Simulation summary

With r2SCAN, we obtain for a substitutional lead impurity at the aluminum site (site 4 of 4) in monoclinic Al₈Mo₃ (C2/m) (1 in 24) a density of states N(E) averaged over approximately EF ± 0.4 eV of 0.170 states/eV per atom.
With v2-sregTM, we obtain for a substitutional tin impurity at the silicon site (site 1 of 3) in rhombohedral Ni₂PtSi₃ (R3m) (1 in 12) a density of states N(E) averaged over approximately EF ± 0.4 eV of 0.403 states/eV per atom.
Calculations on a neutral vacant iridium site (next to 12 Ir) in cubic Ir₇Ru (Fm3̄m) (32-atom cell) with OFR2 yield a density of states N(E) averaged over approximately EF ± 0.4 eV of 0.987 states/eV per atom.
With PBEsol, we obtain for tetragonal Al₃Zr₁₂Hf (P4/mmm) a density of states N(E) averaged over approximately EF ± 0.4 eV of 1.053 states/eV per atom.
With r2SCAN, we obtain for tetragonal InAlMg₆Sr (P4mm) a density of states N(E) averaged over approximately EF ± 0.4 eV of 0.376 states/eV per atom, a polycrystalline shear modulus in the Voigt-Reuss-Hill approximation of 22.24 GPa, a polycrystalline Young's modulus (Hill) of 56.29 GPa, an alloy formation enthalpy from the P4/mmm parent compounds SrMg₆Al₂ and SrMg₆In₂ of -0.724 meV atom⁻¹, a Voigt-Reuss-Hill Poisson ratio ν_VRH of 0.265 and a polycrystalline longitudinal elastic wave velocity vl of 5.007 km s⁻¹.
Calculations on hexagonal Ti₅Ge₃ (P6₃/mcm) with rev-vdW-DF2 yield a density of states N(E) averaged over approximately EF ± 0.4 eV of 0.777 states/eV per atom.
Calculations on monoclinic Al₇Ni₂Co₃Pt₂ (P2/m) with BEEF-vdW yield a density of states N(E) averaged over approximately EF ± 0.4 eV of 0.461 states/eV per atom, a spin polarization around the Fermi energy of -10.53 % and a maximum site-projected spin moment of 0.767 μB.
Calculations on a substitutional indium impurity at the nickel site in cubic NiO (Fm3̄m) (1 in 16) with PBEsol (remark: not the ground state; doubtful: two programs disagree under PBEsol) yield a density of states N(E) averaged over approximately EF ± 0.4 eV of 0.760 states/eV per atom, a net spin magnetisation per cell of 22.69 μB and a maximum site-projected spin moment of 1.442 μB.